Relaxed structures from a DFT study of interstitial H near the interface of GeO2 on Ge(110)

They can include metastable forms and reference structures, such as a clean host or a free molecule. Learned potentials proposed many of the starting structures, and made any amorphous part.

A periodic cell (Ge127H5O71, net moment 1 μB), relaxed in r2SCAN:
203
Lattice="11.3532 0 0 0 12.0419 0 -0.2367 0.3268 27.2834" pbc="T T T"
Ge 7.926 3.916 0.096
Ge 2.743 2.126 0.684
Ge 2.575 6.202 0.743
Ge 8.516 6.18 0.789
Ge 8.359 10.109 0.809
Ge 1.384 0.103 0.863
Ge 1.282 4.095 0.859
Ge 2.722 10.074 0.875
Ge 7.019 0.103 0.957
Ge 8.691 1.833 1.005
Ge 7.029 8.09 1.089
Ge 1.205 8.195 1.074
Ge 4.227 2.15 2.697
Ge 4.181 6.131 2.711
Ge 5.65 4.143 2.777
Ge 9.803 10.149 2.832
Ge 5.562 0.101 2.884
Ge -0.016 4.127 2.938
Ge 9.892 6.118 2.859
Ge 4.184 10.124 2.877
Ge 0.013 12.07 2.916
Ge 10.021 2.065 2.989
Ge 5.598 8.121 3.025
Ge 11.22 8.156 3.06
Ge 2.808 2.106 4.771
Ge 7.024 4.111 4.825
Ge 2.818 6.111 4.811
Ge 1.415 0.065 4.904
Ge 7.018 0.106 4.864
Ge 8.462 2.103 4.876
Ge 1.407 4.115 4.906
Ge 8.456 6.105 4.865
Ge 2.806 10.104 4.9
Ge 8.436 10.148 4.865
Ge 1.382 8.113 4.957
Ge 7.046 8.115 4.984
Ge 4.202 2.101 6.813
Ge 4.228 6.113 6.845
Ge -0.05 0.093 6.878
Ge 5.625 0.1 6.868
Ge 9.888 2.103 6.872
Ge -0.04 4.108 6.893
Ge 5.635 4.101 6.861
Ge 9.881 6.102 6.882
Ge -0.057 8.109 6.928
Ge 4.232 10.113 6.89
Ge 9.881 10.124 6.856
Ge 5.646 8.111 6.984
Ge 2.772 2.096 8.827
Ge 7.072 12.133 8.841
Ge 8.488 2.1 8.876
Ge 1.372 4.117 8.898
Ge 7.064 4.098 8.87
Ge 2.801 6.111 8.858
Ge 8.49 6.102 8.92
Ge 1.366 8.1 8.914
Ge 2.781 10.113 8.867
Ge 8.477 10.112 8.876
Ge 1.361 12.124 8.885
Ge 7.067 8.097 8.985
Ge 4.212 2.086 10.811
Ge 4.24 10.098 10.831
Ge 5.629 12.119 10.805
Ge 9.916 2.123 10.868
Ge -0.035 4.129 10.918
Ge 5.622 4.093 10.851
Ge 4.212 6.093 10.88
Ge -0.021 8.106 10.938
Ge 9.9 10.093 10.87
Ge -0.055 12.119 10.898
Ge 9.862 6.114 10.975
Ge 5.64 8.096 11.002
Ge 7.159 12.124 12.701
Ge 2.783 2.06 12.803
Ge 8.463 2.127 12.825
Ge 1.37 4.072 12.931
Ge 6.943 4.091 12.909
Ge 2.809 6.088 12.902
Ge 1.465 8.131 12.908
Ge 2.92 10.133 12.863
Ge 8.49 10.069 12.867
Ge 1.42 12.069 12.857
Ge 8.377 6.101 12.989
Ge 6.985 8.136 13.103
Ge 5.864 0.252 14.703
Ge 9.869 1.942 14.812
Ge 4.188 2.018 14.795
Ge -0.03 8.061 14.844
Ge -0.055 11.998 14.808
Ge 11.202 4.001 14.887
Ge 5.452 4.118 14.913
Ge 9.906 6.072 14.922
Ge 9.892 10.026 14.854
Ge 4.375 10.357 14.864
Ge 4.147 6.219 14.978
Ge 5.518 8.234 15.212
O 7.023 0.369 16.093
O 3.073 1.611 16.131
O 6.761 3.916 16.111
H 8.992 10.006 16.09
O 3.105 10.667 16.058
O 2.987 6.198 16.332
O 0.846 4.061 16.367
O 0.797 8.125 16.424
O 0.766 11.931 16.388
O 9.066 6.333 16.484
Ge 8.473 1.226 16.67
Ge 2.465 12.131 16.752
O 6.12 8.118 16.899
H 6.328 11.425 17.198
Ge 2.032 7.287 17.304
O 5.601 10.863 17.546
O 9.241 12.025 17.699
O 11.138 1.905 17.755
Ge 6.925 3.668 17.833
Ge 0.246 3.562 17.932
O 8.032 2.341 17.958
Ge 9.143 5.807 18.148
O 2.958 8.537 18.083
Ge 6.098 9.334 18.193
O 10.259 4.523 18.473
O 7.567 5.127 18.537
O 2.771 12.234 18.458
O 5.439 3.161 18.602
O 1.304 6.318 18.562
Ge 10.449 0.65 18.775
O 7.733 9.332 18.825
O 1.543 3.582 19.085
O 9.486 7.134 19.241
O 0.186 11.454 19.336
O 3.837 5.266 19.442
Ge 2.096 5.148 19.605
O 5.097 9.112 19.608
Ge 3.389 8.87 19.746
Ge 1.848 11.686 19.835
Ge 4.801 3.931 20.034
Ge 8.267 8.147 19.988
O 9.91 1.514 20.168
O 6.894 7.131 20.346
O 2.469 10.178 20.434
O 3.163 7.588 20.897
O 3.674 3.061 21.022
O 6.175 4.376 21.006
O 1.933 0.824 21.114
O 1.524 5.392 21.229
O 7.459 0.872 21.39
O 8.775 8.965 21.453
Ge 9.021 1.61 21.632
Ge 6.681 5.938 21.574
O 4.649 0.483 21.712
Ge 3.311 1.582 21.864
O 8.923 3.314 21.903
Ge 1.98 6.901 21.969
O 0.552 7.895 22.126
O 6.305 10.429 22.182
Ge 6.224 12.174 22.375
O 8.144 5.812 22.541
O 5.352 6.546 22.545
Ge 7.727 9.56 22.742
O 0.001 10.567 22.848
O 9.982 1.035 22.972
Ge 8.616 4.296 23.293
O 2.801 1.892 23.509
O 2.654 6.474 23.525
Ge 0.272 8.969 23.468
O 8.552 10.801 23.623
Ge 10.134 11.51 23.687
O 7.234 8.302 23.826
O 6.346 0.743 24.011
Ge 5.771 7.372 24.013
O 7.21 3.682 24.144
O 10.078 4.529 24.237
O 4.409 4 24.332
O 10.18 8.508 24.379
O 4.459 8.4 24.576
O 1.623 8.828 24.602
Ge 2.963 3.115 24.75
O 1.633 4.263 24.807
Ge 2.034 7.143 25.005
H 3.931 12.217 25.023
Ge 5.914 4.427 25.08
O 0.13 2.111 25.199
O 6.166 6.155 25.19
Ge -0.03 3.857 25.263
O 10.62 11.541 25.354
Ge 5.398 12.152 25.356
O 0.437 6.521 25.521
O 5.984 10.502 25.642
Ge 10.491 7.671 25.891
H 8.544 4.305 26.116
Ge 4.775 9.305 26.053
O 3.211 2.349 26.312
Ge 10.915 0.907 26.361
O 3.067 6.828 26.382
O 9.085 6.882 26.496
O 3.392 10.205 26.624
O 5.819 0.95 26.827
O 6.011 3.973 26.764
H 8.971 10.404 26.828
O 9.345 1.491 26.878
O 11.038 4.261 26.959
O 11.068 8.795 27.102
O 5.442 8.209 27.212

A periodic cell (Ge127H5O71, net moment 1 μB), relaxed in r2SCAN:
203
Lattice="11.3532 0 0 0 12.0419 0 -0.2367 0.3268 27.2834" pbc="T T T"
Ge 2.799 2.15 0.686
Ge 8.471 6.142 0.718
Ge 2.623 10.092 0.74
Ge 2.62 6.181 0.759
Ge 8.407 10.117 0.78
Ge 7.069 0.108 0.894
Ge 1.336 0.2 0.863
Ge 1.323 4.098 0.888
Ge 7.18 4.057 0.922
Ge 1.163 8.139 0.99
Ge 7.038 8.123 1.006
Ge 8.526 2.017 1.097
Ge 4.234 2.14 2.713
Ge 4.204 6.139 2.726
Ge 5.554 0.079 2.804
Ge 9.858 6.124 2.803
Ge 4.121 10.118 2.776
Ge 9.795 10.142 2.825
Ge 11.322 0.042 2.903
Ge 5.666 4.133 2.855
Ge -0.01 4.157 2.931
Ge 10.018 2.108 2.971
Ge 5.61 8.14 2.962
Ge 11.223 8.152 3.012
Ge 6.993 0.101 4.817
Ge 2.804 2.114 4.763
Ge 2.822 6.126 4.803
Ge 8.448 6.124 4.843
Ge 1.405 0.084 4.878
Ge 8.44 2.102 4.862
Ge 1.407 4.132 4.902
Ge 7.033 4.125 4.883
Ge 1.373 8.118 4.926
Ge 2.797 10.114 4.851
Ge 8.427 10.152 4.855
Ge 7.024 8.133 4.952
Ge 5.611 0.11 6.84
Ge 4.189 2.117 6.817
Ge 9.875 10.138 6.846
Ge -0.051 0.1 6.865
Ge 9.885 2.112 6.856
Ge -0.05 4.125 6.881
Ge 5.622 4.115 6.88
Ge 4.214 6.131 6.85
Ge 9.873 6.126 6.869
Ge -0.059 8.125 6.907
Ge 4.214 10.128 6.861
Ge 5.635 8.124 6.963
Ge 7.06 0.106 8.819
Ge 2.762 2.11 8.829
Ge 8.479 2.112 8.86
Ge 1.354 4.133 8.895
Ge 7.055 4.117 8.873
Ge 2.787 6.123 8.858
Ge 8.482 6.118 8.911
Ge 1.356 8.117 8.902
Ge 2.773 10.126 8.854
Ge 8.469 10.128 8.864
Ge 1.353 12.139 8.878
Ge 7.057 8.117 8.966
Ge 4.199 2.108 10.817
Ge 4.233 10.116 10.824
Ge 5.618 12.139 10.792
Ge 9.906 2.142 10.861
Ge 5.613 4.112 10.85
Ge -0.05 4.151 10.916
Ge 4.201 6.115 10.88
Ge -0.031 8.122 10.927
Ge 9.889 10.111 10.864
Ge -0.066 12.136 10.89
Ge 9.845 6.14 10.979
Ge 5.634 8.112 10.992
Ge 7.145 12.142 12.693
Ge 2.775 2.083 12.813
Ge 8.451 2.142 12.819
Ge 1.36 4.097 12.929
Ge 6.934 4.11 12.904
Ge 2.805 6.113 12.907
Ge 1.451 8.152 12.899
Ge 8.477 10.087 12.86
Ge 2.905 10.155 12.855
Ge 1.409 12.093 12.851
Ge 8.361 6.123 12.999
Ge 6.968 8.16 13.103
Ge 5.85 0.269 14.697
Ge 4.178 2.044 14.806
Ge 9.862 1.953 14.805
Ge -0.041 8.075 14.837
Ge 9.879 10.041 14.849
Ge -0.062 12.007 14.804
Ge 11.183 4.022 14.877
Ge 5.444 4.147 14.901
Ge 9.887 6.094 14.933
Ge 4.356 10.38 14.853
Ge 4.15 6.253 14.981
Ge 5.523 8.272 15.225
O 7.018 0.366 16.087
O 3.064 1.633 16.147
O 6.763 3.982 16.1
H 8.984 10.023 16.089
O 3.154 10.688 16.119
O 2.996 6.191 16.345
O 0.826 4.096 16.362
O 0.806 8.145 16.41
O 0.766 11.921 16.382
O 9.088 6.359 16.522
Ge 8.461 1.235 16.663
Ge 2.457 12.15 16.756
O 6.149 8.214 16.91
H 6.338 11.481 17.232
Ge 2.032 7.295 17.288
O 11.149 1.915 17.747
O 5.65 10.971 17.715
O 9.214 12.062 17.742
Ge 6.92 3.699 17.812
O 8.024 2.372 17.937
Ge 0.243 3.577 17.921
O 2.973 8.534 18.068
Ge 9.149 5.808 18.173
Ge 6.118 9.391 18.235
O 2.715 0.228 18.472
O 10.264 4.524 18.507
O 5.429 3.179 18.568
O 7.565 5.138 18.558
O 1.299 6.343 18.559
Ge 10.416 0.719 18.802
O 7.74 9.315 18.906
O 1.551 3.591 19.064
O 9.485 7.107 19.305
O 0.115 11.511 19.415
O 3.835 5.278 19.453
Ge 2.091 5.159 19.582
O 5.095 9.116 19.629
Ge 3.386 8.882 19.727
Ge 1.804 11.69 19.836
Ge 4.788 3.922 20.007
Ge 8.265 8.115 20.048
O 9.899 1.684 20.158
O 2.419 10.166 20.401
O 6.904 7.1 20.455
O 3.174 7.607 20.892
O 3.668 3.03 20.983
O 6.151 4.332 21.014
O 1.927 0.793 21.148
O 1.517 5.399 21.21
O 7.523 0.689 21.259
O 8.789 8.916 21.525
O 4.667 0.446 21.64
Ge 8.99 1.568 21.612
Ge 6.645 5.872 21.635
Ge 3.332 1.552 21.83
Ge 1.991 6.903 21.942
O 8.647 3.186 22.11
O 0.566 7.892 22.145
O 6.302 10.359 22.203
Ge 6.244 12.11 22.269
O 5.306 6.476 22.593
O 8.023 5.71 22.716
Ge 7.714 9.496 22.794
O 9.992 0.934 22.89
O 0.018 10.503 23.037
O 2.869 1.873 23.488
Ge 8.645 4.259 23.462
O 2.687 6.463 23.486
Ge 0.227 8.861 23.544
O 8.551 10.692 23.732
Ge 10.093 11.474 23.725
O 6.446 0.751 23.874
O 7.195 8.243 23.87
Ge 5.722 7.326 24.045
O 10.221 4.603 24.124
O 4.66 3.797 24.327
O 10.122 8.291 24.368
O 4.422 8.396 24.558
Ge 3.114 3.065 24.74
O 1.526 8.685 24.736
O 7.559 3.714 24.76
O 1.84 4.276 24.813
O 0.075 2.272 25.047
Ge 2.05 7.01 24.999
H 4.04 12.336 24.978
Ge 0.125 4.056 25.222
Ge 5.997 4.409 25.265
O 6.114 6.145 25.265
Ge 5.512 12.21 25.255
O 0.436 6.289 25.427
O 10.469 11.728 25.409
O 5.989 10.533 25.558
Ge 10.418 7.377 25.835
H 8.745 2.269 25.951
Ge 4.75 9.373 25.986
Ge 10.944 1.132 26.272
O 3.224 2.266 26.297
O 9.047 6.468 26.378
O 3.083 6.723 26.365
O 3.372 10.304 26.523
O 6.106 1.039 26.646
O 9.243 1.931 26.722
H 9.03 10.43 26.807
O 5.728 4.027 26.935
O -0.229 4.207 26.947
O 10.902 8.468 27.106
O 5.401 8.298 27.173

A periodic cell (Ge127H5O71, net moment 1 μB), relaxed in r2SCAN:
203
Lattice="11.3532 0 0 0 12.0419 0 -0.2367 0.3268 27.2834" pbc="T T T"
Ge 2.812 2.066 0.676
Ge 8.455 6.101 0.733
Ge 1.342 0.12 0.83
Ge 7.147 0.088 0.826
Ge 2.654 6.136 0.791
Ge 2.664 10.053 0.757
Ge 8.43 10.055 0.778
Ge 7.205 3.993 0.928
Ge 1.384 4.047 0.99
Ge 1.199 8.095 1.004
Ge 7.034 8.089 1.02
Ge 8.616 1.99 1.084
Ge 4.252 2.116 2.707
Ge 5.622 0.073 2.763
Ge 4.236 6.099 2.759
Ge 9.862 6.104 2.809
Ge 4.171 10.107 2.781
Ge 9.819 10.117 2.827
Ge 5.696 4.097 2.858
Ge -0.013 12.069 2.898
Ge 11.308 4.106 2.972
Ge 5.626 8.111 2.983
Ge 11.244 8.122 3.021
Ge 9.974 2.059 3.054
Ge 7.007 0.076 4.821
Ge 2.823 2.08 4.762
Ge 2.83 6.099 4.816
Ge 2.823 10.103 4.849
Ge 1.413 0.059 4.878
Ge 8.444 2.075 4.943
Ge 1.422 4.1 4.912
Ge 7.045 4.099 4.9
Ge 8.461 6.099 4.856
Ge 1.398 8.103 4.93
Ge 8.446 10.128 4.857
Ge 7.042 8.11 4.966
Ge 5.621 0.089 6.84
Ge 4.2 2.098 6.821
Ge 9.9 2.089 6.907
Ge -0.037 4.102 6.896
Ge 5.629 4.098 6.891
Ge 4.223 6.112 6.862
Ge 9.892 6.108 6.876
Ge -0.041 8.11 6.908
Ge 4.225 10.11 6.869
Ge 9.887 10.12 6.851
Ge -0.035 12.121 6.874
Ge 5.645 8.106 6.971
Ge 2.773 2.096 8.834
Ge 7.069 12.134 8.82
Ge 8.486 2.099 8.894
Ge 1.367 4.119 8.906
Ge 7.066 4.105 8.881
Ge 2.794 6.113 8.868
Ge 8.495 6.106 8.914
Ge 1.366 8.107 8.905
Ge 2.786 10.114 8.862
Ge 8.478 10.114 8.868
Ge 1.366 12.125 8.886
Ge 7.067 8.103 8.973
Ge 4.21 2.1 10.819
Ge 4.243 10.11 10.832
Ge 5.628 12.132 10.79
Ge 9.913 2.133 10.885
Ge -0.041 4.141 10.924
Ge 5.622 4.106 10.854
Ge 4.209 6.107 10.886
Ge -0.025 8.116 10.925
Ge 9.894 10.103 10.869
Ge -0.06 12.127 10.896
Ge 9.857 6.131 10.979
Ge 5.642 8.104 10.998
Ge 7.153 12.142 12.691
Ge 2.78 2.076 12.811
Ge 8.46 2.141 12.84
Ge 1.369 4.092 12.935
Ge 6.944 4.109 12.905
Ge 2.809 6.109 12.909
Ge 1.456 8.149 12.893
Ge 8.48 10.085 12.863
Ge 2.906 10.154 12.858
Ge 1.407 12.091 12.86
Ge 8.375 6.12 12.997
Ge 6.978 8.154 13.104
Ge 5.854 0.267 14.689
Ge 4.184 2.045 14.801
Ge 9.865 1.97 14.832
Ge -0.035 8.089 14.827
Ge -0.068 12.014 14.813
Ge 11.202 4.029 14.891
Ge 5.449 4.147 14.895
Ge 9.9 6.101 14.931
Ge 9.876 10.047 14.852
Ge 4.36 10.379 14.852
Ge 4.151 6.251 14.982
Ge 5.525 8.267 15.216
O 7.042 0.348 16.062
O 3.057 1.639 16.131
O 6.77 3.967 16.09
H 8.986 10.015 16.096
O 3.166 10.692 16.124
O 2.999 6.198 16.348
O 0.853 4.099 16.372
O 0.833 8.182 16.387
O 0.77 11.908 16.385
O 9.078 6.385 16.504
Ge 8.447 1.252 16.677
Ge 2.46 12.156 16.749
O 6.146 8.203 16.901
H 6.357 11.476 17.202
Ge 2.034 7.312 17.278
O 11.191 1.913 17.748
O 5.668 10.97 17.687
O 9.224 12.078 17.735
Ge 6.885 3.706 17.81
Ge 0.245 3.586 17.924
O 7.944 2.344 17.967
Ge 9.127 5.808 18.146
O 2.987 8.535 18.069
Ge 6.13 9.391 18.215
O 10.212 4.492 18.444
O 2.721 0.252 18.463
O 5.358 3.245 18.532
O 7.54 5.15 18.535
O 1.26 6.372 18.534
Ge 10.43 0.727 18.794
O 7.755 9.306 18.874
O 1.501 3.642 19.123
O 9.481 7.086 19.296
O 0.123 11.519 19.418
O 3.776 5.328 19.49
Ge 2.031 5.223 19.61
O 5.111 9.137 19.615
Ge 3.404 8.906 19.721
Ge 1.814 11.71 19.827
Ge 4.743 3.964 19.997
Ge 8.266 8.11 20.027
O 9.895 1.708 20.13
O 2.438 10.191 20.389
O 6.889 7.123 20.452
O 3.19 7.652 20.909
O 3.648 3.063 20.993
O 6.136 4.351 20.97
O 1.936 0.809 21.14
O 7.558 0.613 21.231
O 1.421 5.532 21.213
O 8.797 8.921 21.493
O 4.689 0.473 21.587
Ge 8.995 1.537 21.587
Ge 6.648 5.875 21.617
Ge 3.347 1.564 21.815
Ge 1.979 7.004 21.959
O 8.577 3.13 22.1
O 0.631 8.085 22.215
O 6.28 10.338 22.186
Ge 6.248 12.092 22.235
O 8.058 5.694 22.65
O 5.313 6.45 22.6
O 10.055 0.902 22.815
Ge 7.707 9.483 22.754
Ge 8.612 4.228 23.43
O 0.097 10.61 23.391
O 2.898 1.862 23.482
O 2.684 6.487 23.476
Ge 0.264 8.919 23.694
O 8.546 10.668 23.694
O 6.454 0.732 23.838
O 7.204 8.223 23.831
Ge 10.027 11.539 23.811
O 10.225 4.538 24.043
Ge 5.724 7.324 24.041
O 4.658 3.828 24.327
O 10.138 8.269 24.414
O 4.425 8.389 24.567
Ge 3.14 3.053 24.733
O 7.525 3.758 24.722
O 1.875 4.288 24.776
O 1.533 8.615 24.89
H 4.059 12.3 24.945
Ge 2.059 6.926 25.024
O 0.205 2.276 25.142
Ge 0.16 4.061 25.115
Ge 5.533 12.188 25.226
Ge 5.995 4.433 25.272
O 6.1 6.173 25.29
O 0.418 6.203 25.393
O 6.016 10.511 25.539
O 10.057 11.947 25.503
Ge 10.416 7.315 25.855
Ge 4.767 9.372 25.988
O 3.252 2.27 26.291
Ge 10.901 1.176 26.353
O 9.047 6.405 26.391
O 3.088 6.585 26.378
O 3.397 10.311 26.528
O 6.086 1.012 26.634
H 9.062 10.283 26.818
O 5.74 4.024 26.939
O 11.115 4.283 26.914
O 9.648 2.304 27.038
H 10.436 3.504 27.098
O 10.923 8.374 27.14
O 5.38 8.302 27.201

A periodic cell (Ge127H5O71, charge -1), relaxed in r2SCAN:
203
Lattice="11.3532 0 0 0 12.0419 0 -0.2367 0.3268 27.2834" pbc="T T T"
O 9.805 0.462 0.008
Ge 8.796 1.953 0.641
Ge 2.824 2.133 0.732
Ge 8.353 10.211 0.731
Ge 7.067 0.254 0.821
Ge 8.392 6.132 0.784
Ge 2.599 6.206 0.786
Ge 1.511 0.098 0.876
Ge 1.347 4.087 0.922
Ge 2.75 10.049 0.885
Ge 7.203 3.943 1.02
Ge 1.186 8.176 1.068
Ge 7.076 8.172 1.069
Ge -0.006 0.113 2.833
Ge 5.633 0.172 2.812
Ge 4.276 2.212 2.756
Ge 9.957 2.151 2.787
Ge 4.169 6.209 2.77
Ge 9.849 6.157 2.822
Ge 9.805 10.215 2.762
Ge 11.318 4.176 2.943
Ge 5.643 4.25 2.868
Ge 4.25 10.162 2.852
Ge 5.651 8.158 3.021
Ge 11.183 8.199 3.043
Ge 1.388 0.127 4.846
Ge 7.038 0.155 4.826
Ge 2.799 2.152 4.763
Ge 8.475 2.159 4.772
Ge 2.781 6.186 4.821
Ge 8.458 10.2 4.826
Ge 1.398 4.166 4.904
Ge 7.031 4.162 4.877
Ge 8.471 6.147 4.875
Ge 1.361 8.187 4.939
Ge 2.808 10.176 4.852
Ge 7.073 8.163 4.988
Ge -0.044 0.142 6.845
Ge 5.63 0.151 6.832
Ge 4.198 2.147 6.806
Ge 9.885 2.149 6.802
Ge 4.22 6.167 6.839
Ge 9.879 10.18 6.838
Ge 5.63 4.15 6.874
Ge -0.04 4.153 6.888
Ge 9.895 6.155 6.885
Ge -0.059 8.174 6.921
Ge 4.226 10.169 6.858
Ge 5.644 8.165 6.97
Ge 7.064 0.139 8.819
Ge 2.775 2.139 8.822
Ge 8.487 2.145 8.824
Ge 2.783 10.163 8.848
Ge 1.357 0.129 8.863
Ge 7.059 4.145 8.87
Ge 1.372 4.159 8.892
Ge 2.799 6.159 8.853
Ge 8.488 6.15 8.914
Ge 1.367 8.15 8.906
Ge 8.47 10.163 8.856
Ge 7.062 8.145 8.976
Ge 4.208 2.127 10.813
Ge 9.907 2.164 10.834
Ge 5.621 4.134 10.848
Ge 4.238 10.141 10.819
Ge 5.628 12.163 10.793
Ge -0.039 4.169 10.907
Ge 4.207 6.134 10.877
Ge -0.027 8.151 10.929
Ge 9.892 10.136 10.856
Ge -0.06 12.162 10.877
Ge 9.856 6.157 10.975
Ge 5.637 8.138 10.996
Ge 7.15 12.156 12.698
Ge 2.783 2.101 12.81
Ge 8.457 2.158 12.801
Ge 2.911 10.174 12.85
Ge 1.415 12.111 12.84
Ge 1.36 4.109 12.925
Ge 6.936 4.124 12.904
Ge 2.8 6.129 12.898
Ge 1.454 8.171 12.905
Ge 8.488 10.104 12.86
Ge 8.365 6.139 12.991
Ge 6.974 8.176 13.105
Ge 5.859 0.274 14.708
Ge 4.184 2.045 14.811
Ge 9.862 1.958 14.79
Ge -0.034 8.083 14.849
Ge 9.893 10.055 14.848
Ge -0.051 12.024 14.792
Ge 11.182 4.029 14.873
Ge 5.441 4.154 14.901
Ge 9.89 6.102 14.928
Ge 4.357 10.387 14.858
Ge 4.138 6.254 14.975
Ge 5.51 8.273 15.222
O 7.015 0.366 16.105
O 6.757 4.001 16.1
H 8.998 10.055 16.089
O 3.123 10.69 16.093
O 3.082 1.633 16.16
O 2.994 6.211 16.345
O 0.833 4.093 16.35
O 0.782 8.116 16.439
O 0.765 11.956 16.376
O 9.087 6.373 16.511
Ge 8.474 1.232 16.655
Ge 2.456 12.153 16.766
O 6.106 8.175 16.915
Ge 2.025 7.286 17.317
H 6.325 11.44 17.253
O 5.608 10.915 17.669
O 9.226 12.068 17.738
O 11.126 1.937 17.752
Ge 6.938 3.71 17.81
O 8.058 2.396 17.907
Ge 0.252 3.591 17.919
O 2.936 8.539 18.108
Ge 9.158 5.837 18.171
Ge 6.075 9.349 18.248
O 10.287 4.563 18.496
O 7.58 5.151 18.549
O 2.721 12.244 18.48
O 5.472 3.169 18.59
O 1.324 6.31 18.587
Ge 10.407 0.741 18.82
O 7.698 9.299 18.905
O 1.579 3.574 19.037
O 9.481 7.147 19.288
O 3.878 5.266 19.437
O 0.121 11.539 19.419
Ge 2.138 5.124 19.596
O 5.062 9.079 19.648
Ge 3.349 8.853 19.78
Ge 1.808 11.694 19.861
Ge 4.832 3.921 20.029
Ge 8.247 8.121 20.066
O 9.839 1.695 20.153
O 2.406 10.165 20.431
O 6.914 7.068 20.457
O 3.126 7.58 20.942
O 3.684 3.027 20.968
O 6.183 4.33 21.045
O 1.949 0.808 21.157
O 1.601 5.295 21.239
O 7.536 0.699 21.368
O 8.765 8.935 21.528
O 4.691 0.466 21.64
Ge 9.03 1.548 21.673
Ge 6.682 5.87 21.679
Ge 3.355 1.565 21.852
Ge 1.99 6.804 22.013
O 8.727 3.167 22.175
O 0.494 7.682 22.179
O 6.297 10.372 22.254
Ge 6.237 12.123 22.354
O 5.342 6.484 22.626
O 8.089 5.703 22.71
O 10.136 0.872 22.832
Ge 7.73 9.53 22.831
O -0.064 10.34 22.759
O 2.907 1.888 23.506
Ge 8.59 4.232 23.532
Ge 0.202 8.792 23.49
O 2.674 6.395 23.568
Ge 10.209 11.393 23.648
O 8.581 10.764 23.708
O 7.227 8.256 23.888
O 6.333 0.754 23.966
Ge 5.754 7.338 24.083
O 10.13 4.531 24.298
O 4.501 3.979 24.414
O 10.126 8.327 24.42
O 7.349 3.702 24.648
O 4.441 8.385 24.593
O 1.581 8.737 24.598
Ge 3.038 3.093 24.775
O 1.636 4.144 24.8
H 3.9 12.169 24.911
Ge 2.04 7.08 25.041
O -0.141 2.056 25.22
O 10.878 11.408 25.244
Ge -0.016 3.794 25.33
Ge 5.91 4.455 25.336
O 6.151 6.183 25.316
Ge 5.355 12.147 25.294
O 0.463 6.414 25.555
O 5.964 10.51 25.586
Ge 10.448 7.481 25.933
Ge 4.762 9.322 26.054
O 3.184 2.28 26.317
Ge 11.042 0.717 26.368
O 3.087 6.799 26.41
O 9.091 6.577 26.512
H 8.85 3.08 26.65
O 3.366 10.215 26.593
O 5.713 0.972 26.758
H 8.946 10.307 26.761
O 5.696 4.067 27.004
O -0.233 4.207 27.022
O 10.989 8.644 27.127
O 5.417 8.275 27.257
